Q: What does optPBE-vdW give for a slab cut parallel to the (100) plane of As<sub>3</sub>Ba<sub>2</sub>Ta (about 13 Å thick (on the ordered crystal's own axes), with Bi for the outermost As)?
A: The theoretical band gap is 0.00 eV.

Q: What does DFT (PBEsol) give for monoclinic Ge<sub>2</sub>Sc<sub>2</sub>Te<sub>5</sub> in Cm, #8 (remark: doubtful)?
A: The mean electron mass is 0.65 m_e.

Task: estimate the mBEEF result for the (010) surface plane of orthorhombic HfNiSi<sub>3</sub>Ti in Amm2, #38 (5.6 Å film).
Answer: work function 4.54 eV

Q: What does HSE06 hybrid DFT give for orthorhombic GePt<sub>2</sub>SiTa<sub>2</sub> in Pmn2<sub>1</sub>, #31?
A: The theoretical band gap is 0.00 eV.

Task: estimate the PBEsol+DMFT result for a (010) film of VRh5 (about 11 Å thick, with Ir for the outermost Rh).
Answer: largest lasting moment of a d shell in the paramagnet 0.111 μB, largest instantaneous moment of a d shell 1.792 μB and mass enhancement of the quasiparticles 1.117

Q: What does r2SCAN+rVV10 give for monoclinic FeGeNbScSi in Cm, #8?
A: The density of states within about 0.4 eV of the Fermi level is 0.688 states/eV per atom and the energy of mixing from ScNbFeSi2 and ScNbFeGe2 in the C2/m structure is 3.355 meV/atom.

As measured, undoped O3Sc2 (cubic, Ia-3) has a band gap of 6.0 eV.
Q: What does HSE06 hybrid DFT give for Cr at the Sc position (Cr<sub>Sc</sub>) (site 3 of 3) in B-type O<sub>3</sub>Sc<sub>2</sub> in C2/m, #12 (1 in 12)?
A: The theoretical widest gap near the Fermi level is 4.620 eV, the theoretical gap between filled and empty levels is 4.620 eV, the net spin moment of the cell is 3 μB and the largest spin moment on one atom is 2.591 μB.

Q: What does DFT-LDA give for Fe at the Mo position (Fe<sub>Mo</sub>) in trigonal MoP in P3m1, #156 (1 in 18) (remark: doubtful: it includes the strain energy of another functional's geometry)?
A: The substitution energy is 1.21 eV.

Task: estimate the DFT (PBEsol) result for Mo at the Zr position (Mo<sub>Zr</sub>) (site 3 of 3) in monoclinic C<sub>3</sub>N<sub>2</sub>Zr<sub>5</sub> in C2/m, #12 (1 in 15).
Answer: substitution energy 2.65 eV

Q: What does HSE06 hybrid DFT give for the (010) surface plane of orthorhombic Ag<sub>2</sub>BrCl in Fmm2, #42 (11.8 Å film)?
A: The theoretical smallest direct gap is 3.141 eV.

Q: What does SevenNet-l3i5 (machine-learned potential) give for a neutral As vacancy (next to 4 As, 4 Nb and 1 Ti) in TiNbSi2As2 in P4mm (24-atom cell, from the pure elements)?
A: The defect formation energy is 2.71 eV.

Q: What does r2SCAN meta-GGA give for a neutral Y vacancy defect (Vac<sub>Y</sub>) (site 3 of 3) in monoclinic HfN<sub>6</sub>Y<sub>5</sub> in C2/m, #12 (36-atom cell)?
A: The density of states within about 0.4 eV of the Fermi level is 0.022 states/eV per atom.